- bare Mo(110) versus amorphous SiO2 with 4.1 OH per nm², initial uptake of MoCl5 after the inhibitor 1,3-dimethylimidazol-2-ylidene (100 Pa; a layer with a one-molecule gap in each cell wherever it stays), precursor at 10 Pa: transition-state theory on optB88-vdW//r²SCAN+rVV10 (no better than guessing on published processes) (remark: r2SCAN+rVV10 missed its lab check on sticking probabilities; first steps on ideal surfaces, not a film's selectivity; one patch of a glass that a learned potential made; the slab has a lower form; this approach missed its lab check on selectivity; uptake on Mo(110) may be too high; uptake on SiO2 may be too low) log10(R_Mo(110)/R_SiO2) for uptake at 250 °C 0.0, log10(R_Mo(110)/R_SiO2) for uptake at 400 °C 0.4, log10(R_Mo(110)/R_SiO2) for uptake at 550 °C 1.0